DFT-r2SCAN predicts that Ir3RhSi4Y2 in P-4m2 has a density of states at the Fermi level with spin-orbit coupling of 0.48 per eV per atom and an E_coh (SOC) of 6.26 eV per atom.
DFT-r2SCAN predicts that GeMnNi5 in P4/mmm has a reflectance at 450 nm of 59 %, a reflectance at 550 nm of 64 %, a reflectance at 633 nm of 61 % and a reflectance at 650 nm of 61 %.
r2SCAN+rVV10 shifted to the HSE06 gap gives La3AsS5Br2 in Cc a n (λ = 589 nm, E nearly ⊥ ab) of 2.55, a b-axis refractive index at 589 nm of 2.56 and a refractive index for 589 nm light polarised at an angle of 4° to the a-axis of 2.60.
r2SCAN+U predicts that Ba2F6Ni in P-3m1 has a pressure derivative of the band gap of 5.5 meV/GPa, a theoretical dE_g/d ln V of -0.44 eV, a theoretical dE_g^dir/d ln V of -0.42 eV, a d ln M/d ln V of -0.01 and an inverse volume compressibility of 81.1 GPa.
DFT-r2SCAN gives La3Mg4Zn4 in Immm a mean La Bader volume of 26.7 Å^3, a mean Mg Bader volume of 9.4 Å^3 and a mean Zn Bader volume of 36.8 Å^3.
DFT-r2SCAN gives AlCrMn2 in P4/mmm a Mn 3d orbital occupancy per atom of 5.6, a barycentre of the filled part of the Mn 3d band referenced to the Fermi energy of -3.38 eV, a Cr 3d orbital occupancy per atom of 5.0, a barycentre of the filled part of the Cr 3d band referenced to the Fermi energy of -2.70 eV, an Al 3p orbital occupancy per atom of 2.7 and a barycentre of the filled part of the Al 3p band referenced to the Fermi energy of -3.73 eV.
r2SCAN+rVV10 predicts that Ca7SCl12 in R-3 has a shortest Ca–Cl distance of 2.71 Å and a shortest Ca–S distance of 2.87 Å.
DFT-r2SCAN predicts that AlAs2BaLi in C2/m has a me* of 0.37 m₀.